With DFT-LDA, we obtain for a neutral vacancy on the platinum sublattice in Pt4CaP2 (space group #136) (28-atom cell) an electronic density of states near the Fermi level (within about 0.4 eV) of 0.455 states/eV per atom.

With r²SCAN, we obtain for arsenic substituting for gallium in GaMo2C MAX phase (space group #194) (1 in 8) a lattice constant a of 3.089 Å, a cell length c of 12.84 Å, an average distance from the dopant site to its 12 nearest neighbors of 2.873 Å and an atomic volume change ΔΩ/Ω0 of -0.030 %.

Calculations on Sn2Al3RhY3 (space group #157) with LAK yield an electronic density of states near the Fermi level (within about 0.4 eV) of 0.319 states/eV per atom.

Calculations on tin substituting for antimony in AlCdSbSe (space group #160) (1 in 16) with GAM (remark: doubtful) yield a net spin magnetic moment per cell of 0.494 Bohr magnetons and a maximum local spin moment of 0.062 Bohr magnetons.

With HSE, we obtain for indium substituting for tin in SnGe11 (space group #146) (1 in 4) an electronic density of states near the Fermi level (within about 0.4 eV) of 0.087 states/eV per atom.

With DSH, we obtain for arsenic substituting for sulfur (site 1 of 2) in Ga2Cu2S3Te (space group #5) (1 in 12) a calculated HOMO-LUMO energy gap ΔEHL of 0.000 eV and a maximum local spin moment of 0.253 Bohr magnetons.

Calculations on the (010) surface of Hg2ZnTe3 (space group Cc) (20.3 Å film) with r²SCAN yield a conduction band minimum below the vacuum level of 4.43 eV.

Calculations on Zn2Ni2NbTi (space group #164) with PET-OMat-S (machine-learned potential) yield an E_f of -0.27 eV per atom.